Calculated properties

KLaHg2Cl8 in P-1 by r2SCAN+rVV10 → Bader volume averaged over K sites 21.3 Å³, Bader volume averaged over La sites 21.0 Å³, Bader volume averaged over Hg sites 22.9 Å³, Bader volume averaged over Cl sites 33.1 Å³
orthorhombic Ba₃PN in No. 26 by r2SCAN+rVV10 → average Bader charge of Ba 1.25 e, average Bader charge of P -1.91 e, average Bader charge of N -1.85 e
trigonal CsNaSiF₆ in No. 149 by r²SCAN → atomic volume 18.0 Å³/atom
monoclinic AuRhSe₄ in No. 12 by r²SCAN → solar absorptance α_s (opaque) 45 %, VLT (10 nm film) 19 %, energy width ΔE of the hyperbolic window 0.00 eV, ⟨ε_2^inter⟩ (800–2500 nm) 27
monoclinic ordered InI₀.₂Br₀.₈ in No. 12 by r2SCAN+rVV10 → In 5s orbital occupancy per atom 1.8, VBM-referenced center of mass of the occupied In 5s partial DOS -3.47 eV, In 5p orbital occupancy per atom 1.0, I 5p orbital occupancy per atom 5.2, VBM-referenced center of mass of the occupied I 5p partial DOS -2.65 eV, Br 4p orbital occupancy per atom 5.3
rhombohedral Hf₄ZnC₂N in No. 166 by r²SCAN → CIELAB lightness L* 73, CIELAB a* 3, b* -3, metric chroma C*_ab 4
triclinic AgRhF₆ in No. 2 by r²SCAN → shortest Rh–F distance 1.88 Å, shortest Ag–F distance 2.15 Å
rhombohedral ordered SrSe₀.₅S₀.₅ in No. 166 by HSE → calculated direct band gap 3.74 eV, calculated band gap with SOC 3.05 eV, calculated minimum direct band gap with spin-orbit coupling 3.66 eV
tetragonal La₅Cu₂Ga₃Al₁₅ in No. 107 by r²SCAN → orbital-resolved DOS at E_F for La 5d (eV⁻¹ per La atom) 0.79, orbital-resolved DOS at E_F for La 4f (eV⁻¹ per La atom) 0.17, orbital-resolved DOS at E_F for Cu 3d (eV⁻¹ per Cu atom) 0.066, orbital-resolved DOS at E_F for Ga 4s (eV⁻¹ per Ga atom) 0.19, orbital-resolved DOS at E_F for Ga 4p (eV⁻¹ per Ga atom) 0.30, orbital-resolved DOS at E_F for Al 3p (eV⁻¹ per Al atom) 0.23
monoclinic Cu₂PuBr₈ in No. 12 by HSE → calculated E_g 1.33 eV
rhombohedral Fr₂BaZn₃F₁₂ in No. 166 by r²SCAN → degree of transport spin polarisation -100 %
orthorhombic Li₅MoBr₈ in No. 65 by r2SCAN+U → electron effective mass along [001] 19 m_0, conduction-band effective mass along a 19 m_0